scandium(II) chloride [P6$_3$/mmc] was studied in r2SCAN+D4, where its sliding energy barrier equals 0.76 meV/Å² and its energy barrier for interlayer sliding at the more resistant gap if two exist equals 0.76 meV/Å². Within DFT-HSE06, YTi$_2$O$_5$F [Pnma] is found to have a net spin moment of 0.00 μ_B/atom. Within r2SCAN+U+rVV10, K$_2$HfMo$_2$O$_9$ [P4$_2$/m] is found to have a V/N of 23.1 Å^3/atom. the (001) MoRu$_5$Al$_7$ surface [P4/nmm] was studied in DFT-r2SCAN, where its work function equals 3.31 eV. Within DFT-r2SCAN, the (11$\bar{2}$0) Ni$_3$Ga$_2$GeSi$_3$ surface [P3m1] (NM calculation) is found to have a surface formation energy of 1.25 J/m². Within r2SCAN+D4, the (001) LaCuI$_4$ surface [P4/nbm] is found to have an ionization potential (IP) of 5.77 eV. Within DFT-r2SCAN, Hf2SnO5 [Pca21] is found to have a net spin moment of 0.00 μ_B/atom. Sr$_2$LaSbS$_2$ [P$\bar{3}$m1] was studied in r2SCAN+rVV10, where its shear modulus equals 21 GPa and its elastic modulus (E) equals 55 GPa. Sr$_5$La$_2$Pd$_{17}$ [Cmm2] was studied in DFT-r2SCAN, where its net spin moment equals 0.00 μ_B/atom. Cs$_6$C$_{32}$Te$_9$ [Pmm2] was studied in r2SCAN+rVV10, where its D$_{calc}$ equals 3.90 g cm⁻³, its cohesive energy of the solid equals 6.08 eV per atom and its density of states at the Fermi energy equals 0.102 per eV per atom. Within DFT-r2SCAN, IrGe [Pnma] is found to have a D$_{calc}$ of 14.05 g cm⁻³, a signed distance to the hull of all other phases (positive above) of -16 meV atom⁻¹, a cohesive energy of the solid of 5.82 eV per atom and a density of states at the Fermi energy of 0.52 per eV per atom. Within DFT-r2SCAN, Mo$_2$SiC [P6$_3$/mmc] is found to have a shear modulus of 94 GPa and an elastic modulus (E) of 248 GPa. Mg$_2$PdGeO$_6$ [R3] was studied in r2SCAN+rVV10, where its V/N equals 10.0 Å^3/atom. Within DFT-r2SCAN, Nd$_2$GaIrO$_6$ [P2$_1$/c] is found to have a D$_{calc}$ of 8.93 g cm⁻³ and a signed distance to the hull of all other phases (positive above) of 45 meV atom⁻¹. BiAsSe$_3$ [P2$_1$/c] was studied in the study of doping limits (r2SCAN+rVV10, against HSE06's band edges), where its n-type dopability limit below the conduction-band minimum (CBM) equals 0.27 eV. Within DFT-r2SCAN, Ba$_2$Ac$_6$N$_7$ [R$\bar{3}$m] is found to have a net spin moment of 0.00 μ_B/atom.